First-principles data

Calculations on a (11-212) slab of SrNi(SeO4)2 (space group #148) (terminated by O (out of SrNiSe2O6), with O, SrNiSe2O5 (out of SrNiSe2O6) and O beneath) with r²SCAN+U yield a filled surface states above valence top of 0.42 eV and a tensile surface stress averaged over directions of 0.4 N/m.

With HSE06, we obtain for Si on Al's site next to Si on Al's site in θ-Al2O3 (space group C2/m) a binding energy (positive if they attract) (Si_Al(+1) + Si_Al(+1) → Si_Al–Si_Al(+2)) of -0.41 eV, a binding energy (positive if they attract) (Si_Al(-1) + Si_Al(+1) → Si_Al–Si_Al(0)) of 1.41 eV and a binding energy (positive if they attract) (Si_Al(-1) + Si_Al(-1) → Si_Al–Si_Al(-2)) of 1.26 eV.

With r²SCAN, we obtain for a small hole polaron in kesterite Cu2BeSnSe4 (remark: no self-trapped carrier was found) a trapping energy of 0.00 eV.

Calculations on interstitial vanadium diffusion in zinc-blende BAs (net charge 0, unpaired electrons: 1) with RPA+ on r²SCAN's orbitals (remark: If the spin changes on the way, to 3 unpaired electrons, the barrier in r2SCAN could be as low as 2.75 eV; If the spin changes on the way, to 3 unpaired electrons, the barrier in HSE06 could be as low as 2.60 eV; this method missed its lab check) yield a migration barrier (in all three dimensions) of 3.28 eV.